We ran DFT-r2SCAN on Mg4Ir7As6 (space group Im-3m, cubic) and found that its rms atomic displacement of magnesium per Cartesian direction at 0 K is 0.061 Å, its rms atomic displacement of iridium per Cartesian direction at 0 K is 0.031 Å and its rms atomic displacement of arsenic per Cartesian direction at 0 K is 0.036 Å. We ran r²SCAN+rVV10 on Cu2MgSnTe4 (space group I-4, tetragonal) and found that its rms atomic displacement of copper per Cartesian direction at 0 K is 0.053 Å, its rms atomic displacement of magnesium per Cartesian direction at 0 K is 0.062 Å, its rms atomic displacement of tin per Cartesian direction at 0 K is 0.041 Å and its rms atomic displacement of tellurium per Cartesian direction at 0 K is 0.041 Å. When KMgBO3 (space group P2_13, cubic) is calculated with DFT-r2SCAN, the Fröhlich α (electrons) is 3.07, the conduction-band polaron binding energy is 175 meV, the polaronic electron mass is 1.0 m_0, the hole Fröhlich coupling constant is 12.4 and the averaged LO-phonon energy ELO is 55 meV. We ran r²SCAN+rVV10 on CsSmSiS4 (space group P2_12_12_1, orthorhombic) (at 300 K) and found that its median heat-carrier MFP is 14 nm, its median speed of heat-carrying phonons is 1.7 km/s and its median lifetime of the phonons responsible for heat conduction is 9.2 ps. We ran DFT-r2SCAN on AgInP2Se6 (space group P-31c, trigonal) and found that its fixed-lattice dE_CBM/dT at 300 K is -0.22 meV/K, its fixed-lattice zero-point renormalisation of the conduction band edge is -35 meV and its CBM renormalization at 300 K without thermal expansion is -84 meV. We ran r²SCAN with spin–orbit coupling on mobile holes (h⁺) in Sr4SnO6 (space group R-3c, rhombohedral) (remark: The holes are so heavy that they may hop rather than move in bands, which the calculation assumes) and found that its S at carrier concentration 1e+18 cm⁻³ and T = 900 K is 886 μV K⁻¹, its S at carrier concentration 1e+19 cm⁻³ and T = 900 K is 688 μV K⁻¹, its S at carrier concentration 1e+20 cm⁻³ and T = 900 K is 490 μV K⁻¹ and its S at carrier concentration 1e+21 cm⁻³ and T = 900 K is 291 μV K⁻¹. We ran DFT-r2SCAN on stannite Cu2HgSnS4 and found that its S11 + S12 at 0 K is 14.2 1/TPa, its elastic compliance S13 at 0 K is -9.55 1/TPa and its elastic compliance S33 at 0 K is 24.1 1/TPa. When LaRh6Si4 (space group P-6m2, hexagonal) is calculated with DFT-r2SCAN, the Tc assuming an effective Coulomb repulsion μ* of 0.10 is 0.00 K and the Tc assuming an effective Coulomb repulsion μ* of 0.16 is 0.00 K. We ran r²SCAN with spin–orbit coupling on Ag2CdGeTeSe3 (space group Cm, monoclinic) (remark: The undoped crystal's own electrons and holes change the coefficient by 10 μV/K or more up to 10¹⁸ per cm³ at 300 K, up to 10¹⁹ at 600 K and up to 10²⁰ at 900 K, and the second set's often at heavier doping and lower temperature too. Those values, of which some even have their sign reversed, hang on the gap, and on giving electrons and holes the same relaxation time. r2SCAN usually makes a gap too narrow. HSE06 gives these bands a gap of 0.65 eV) and found that its undoped Seebeck coefficient along the best-conducting direction at 300 K is -81 μV K⁻¹, its undoped Seebeck coefficient along the best-conducting direction at 600 K is -23 μV K⁻¹, its undoped Seebeck coefficient along the best-conducting direction at 900 K is 1 μV K⁻¹, its undoped Seebeck coefficient along the second-best conducting direction at 300 K is -305 μV K⁻¹, its undoped Seebeck coefficient along the second-best conducting direction at 600 K is -181 μV K⁻¹ and its undoped Seebeck coefficient along the second-best conducting direction at 900 K is -129 μV K⁻¹. When Rb2CeSc2S6 (space group C2/m, monoclinic) (at 300 K) is calculated with r²SCAN+rVV10, the median heat-carrier MFP is 15 nm, the median speed of heat-carrying phonons is 2.2 km/s and the median lifetime of the phonons responsible for heat conduction is 7.6 ps. We ran DFT-r2SCAN on Ca3Al2N4 (space group C2/c) (at 600 K) and found that its lattice thermal conductivity κL is 3.1 W/(m K), its phonon thermal conductivity of the isotopically pure crystal is 3.1 W/(m K), its phonon thermal conductivity for a grain size of 100 nm is 2.7 W/(m K), its lattice thermal diffusivity is 1.1 mm²/s, its constant-volume volumetric heat capacity ρc_v is 2.88 MJ/(m³ K) and its heat-capacity-weighted anharmonic linewidth (% of frequency) is 3.8. When YScSe3 (space group Pnma, orthorhombic) (at 600 K) is calculated with DFT-r2SCAN, the lattice thermal conductivity along the a axis is 1.1 W/(m K), the phonon thermal conductivity along b is 0.94 W/(m K) and the lattice part of the thermal conductivity along c is 0.89 W/(m K). When Sr2CaO3 (space group P-3m1, trigonal) is calculated with DFT-r2SCAN, the Fröhlich α (electrons) is 2.49, the conduction-band polaron binding energy is 159 meV, the polaronic electron mass is 0.92 m_0, the hole Fröhlich coupling constant is 4.21, the polaron binding energy Ep (holes) is 276 meV and the polaron effective mass mp* (holes) is 4.1 m_0. We ran DFT-r2SCAN on sodium tellurate(VI) (Na2TeO4) (space group Pbcn, orthorhombic) (at 300 K) and found that its median vg of heat-carrying phonons along the direction of lowest κ is 1.9 km/s and its median lifetime of heat-carrying phonons along the direction of lowest thermal conductivity is 2.4 ps. When electrons in the conduction band of Zn2SnSiAs4 (space group I-4, tetragonal) is calculated with r²SCAN with spin–orbit coupling, the S at carrier concentration 1e+18 cm⁻³ and T = 600 K is -354 μV K⁻¹, the S at carrier concentration 1e+19 cm⁻³ and T = 600 K is -213 μV K⁻¹ and the S at carrier concentration 1e+20 cm⁻³ and T = 600 K is -128 μV K⁻¹. We ran r²SCAN with spin–orbit coupling on electrons in the conduction band of Zr3Ni4Ge4 (space group Immm, orthorhombic) (remark: The undoped crystal's own electrons and holes change the coefficient by 10 μV/K or more up to 10²¹ per cm³ at 300 K, up to 10²¹ at 600 K and up to 10²¹ at 900 K, and the second set's often at heavier doping and lower temperature too. Those values, of which some even have their sign reversed, hang on the overlap, and on giving electrons and holes the same relaxation time. HSE06 gives these bands no gap) and found that its peak τ-scaled power factor σS²/τ at 300 K is 0.0028 ×10¹⁰ W/(m K² s). We ran HSE06 with spin–orbit coupling on mobile holes (h⁺) in β-K2Hg3Ge2S8 and found that its S at carrier concentration 1e+18 cm⁻³ and T = 600 K is 553 μV K⁻¹, its S at carrier concentration 1e+19 cm⁻³ and T = 600 K is 356 μV K⁻¹, its S at carrier concentration 1e+20 cm⁻³ and T = 600 K is 172 μV K⁻¹ and its S at carrier concentration 1e+21 cm⁻³ and T = 600 K is 55 μV K⁻¹. When electrons in the conduction band of Sr2Ca2BiSbO (space group I4mm, tetragonal) is calculated with r²SCAN with spin–orbit coupling (remark: The undoped crystal's own electrons and holes change the coefficient by 10 μV/K or more up to 10¹⁸ per cm³ at 900 K, and the second set's often at heavier doping and lower temperature too. Those values hang on the gap, and on giving electrons and holes the same relaxation time. r2SCAN usually makes a gap too narrow. HSE06 gives these bands a gap of 0.90 eV), the maximum power factor divided by relaxation time at 900 K with a Seebeck coefficient magnitude of at least 100 μV/K is 13 ×10¹⁰ W/(m K² s). We ran HSE06 with spin–orbit coupling on electrons in the conduction band of NaBa2ReO6 (space group Fm-3m, cubic) and found that its S at carrier concentration 1e+18 cm⁻³ and T = 600 K is -691 μV K⁻¹, its S at carrier concentration 1e+19 cm⁻³ and T = 600 K is -493 μV K⁻¹, its S at carrier concentration 1e+20 cm⁻³ and T = 600 K is -297 μV K⁻¹ and its S at carrier concentration 1e+21 cm⁻³ and T = 600 K is -120 μV K⁻¹. When Er2Mg3Ru (space group P4/mmm, tetragonal) is calculated with DFT-r2SCAN, the intrinsic resistivity at 300 K is 10 uOhm cm. We ran r²SCAN+rVV10 on LaGaTe2 (space group P2_1/m, monoclinic) and found that its energy above the convex hull is 23 meV/atom, its cohesive energy of the solid is 4.33 eV per atom, its crystal density is 6.56 g/cm³ and its formation energy per atom including spin-orbit coupling is -1.252 eV per atom. When Mn2Ti3O8 (space group C2/m, monoclinic) is calculated with r²SCAN+U and HSE06, the ε(0) is 34. When electrons in the conduction band of C2H5KN3O4PS (space group P-1, triclinic) is calculated with r²SCAN with spin–orbit coupling, the S at carrier concentration 1e+18 cm⁻³ and T = 300 K is -688 μV K⁻¹, the S at carrier concentration 1e+19 cm⁻³ and T = 300 K is -489 μV K⁻¹, the S at carrier concentration 1e+20 cm⁻³ and T = 300 K is -292 μV K⁻¹ and the S at carrier concentration 1e+21 cm⁻³ and T = 300 K is -101 μV K⁻¹. When SrYCuTe2Se (space group Cmcm, orthorhombic) is calculated with r²SCAN with spin–orbit coupling (remark: The undoped crystal's own electrons and holes change the coefficient by 10 μV/K or more up to 10¹⁸ per cm³ at 900 K, and the second set's often at heavier doping and lower temperature too. Those values hang on the gap, and on giving electrons and holes the same relaxation time. r2SCAN usually makes a gap too narrow. HSE06 gives these bands a gap of 1.10 eV), the thermopower S (undoped, a direction, 600 K) is -109 μV K⁻¹, the thermopower S (undoped, a direction, 900 K) is -119 μV K⁻¹, the thermoelectric power of the undoped crystal parallel to the b axis at 600 K is 26 μV K⁻¹, the thermoelectric power of the undoped crystal parallel to the b axis at 900 K is 33 μV K⁻¹, the Seebeck coefficient along c at zero doping and T = 600 K is -56 μV K⁻¹ and the Seebeck coefficient along c at zero doping and T = 900 K is -84 μV K⁻¹.